Computed values

Task: estimate the r2SCAN+U result for triclinic RhCoCa₂O₆ (P-1).
Answer: field gradient Vzz (Ca) -2.66 ×10²¹ V/m², field gradient's asymmetry (Ca) 0.44, quadrupole coupling size (Ca) 2.63 MHz, highest NQR line (Ca) 0.552 MHz, field gradient Vzz (Co) 14.2 ×10²¹ V/m² and field gradient's asymmetry (Co) 0.05

Task: estimate the r²SCAN result for monoclinic SnCo₂Y₂ (C2/c).
Answer: largest spin moment within a sphere 1.47 μB, mean spin splitting in the top 1 eV of filled states 0.082 eV, mean spin splitting in the bottom 1 eV of empty states 0.13 eV, largest spin polarisation of a current 63 % and best other order less best altermagnet 21 meV per magnetic atom

Q: What does r²SCAN give for monoclinic Au₂Ag₄Sr₃ (C2/m)?
A: The colour CIELAB (L*) is 81, the colour CIELAB (a*) is -5, the colour CIELAB (b*) is 2 and the colour CIELAB (C*) is 5.

Q: What does r²SCAN give for orthorhombic Zn₃AuCo₂ (Cmmm)?
A: The states at the Fermi level is 0.23 per eV per atom.

Q: What does HSE give for Li4Tb3DyTe8 (R-3m) (remark: 4f levels left out)?
A: The calculated band gap with spin-orbit coupling is 1.21 eV.

Q: What does r²SCAN give for cubic PaGdSr₂O₆ (Fm-3m)?
A: The energy of formation is -3.42 eV/atom.

Q: What does r2SCAN+rVV10 give for rhombohedral La₈Ge₃AsTe₄ (R-3m)?
A: The resistivity times mean free path along worst axis is 54.2 ×10⁻¹⁶ Ω m².

Task: estimate the r²SCAN result for cubic RhTlRb₂F₆ (Fm-3m).
Answer: electron density of states mass 11 m_e, effective density of conduction states at 300 K 9e+20 per cm³, distance to the next conduction band 0.00 eV, hole mass 28 m_e, hole density of states mass 39 m_e and effective density of valence states at 300 K 6.1e+21 per cm³